First-principles data

r2SCAN+rVV10 predicts that the initially clean wurtzite ZnO(10-10) surface after adsorption of 1.5 H atoms per nm² (cell area 1.34 nm²) (remark: from a provisional projection) has an arithmetic mean of the H-O ICOHP over added H atoms bonded to 1 O of -9.34 eV and a mean H-O bond order (ICOBI) for added H bonded to 1 O of 0.80.
r2SCAN+rVV10 predicts that bixbyite-type In2O3(111) prefluorinated with 3.4 F/nm² in bridge sites, after uptake of 0.6 HF/nm² (cell area 1.78 nm²) (remark: from a provisional projection) has an arithmetic mean of the H-O ICOHP over added H atoms bonded to 1 O of -9.34 eV and a mean H-O bond order (ICOBI) for added H bonded to 1 O of 0.82.
r2SCAN+rVV10 gives initially bare amorphous HfO2, after adsorbing 5.0 HCl per nm² (1.20 nm² cell) (remark: a rebuilt layer, which a real surface needn't reach; from a provisional projection; one patch of a glass that a learned potential made) an arithmetic mean of the H-O ICOHP over added H atoms bonded to 1 O of -9.11 eV and a mean H-O bond order (ICOBI) for added H bonded to 1 O of 0.75.
r2SCAN+rVV10 predicts that HF-modified hydroxylated α-cristobalite SiO2(101), starting from 4.9 single silanols per nm² and adsorbing 4.9 HF per nm² (cell area 1.63 nm²) (remark: from a provisional projection) has an arithmetic mean of the H-O ICOHP over added H atoms bonded to 1 O of -8.90 eV and a mean H-O bond order (ICOBI) for added H bonded to 1 O of 0.71.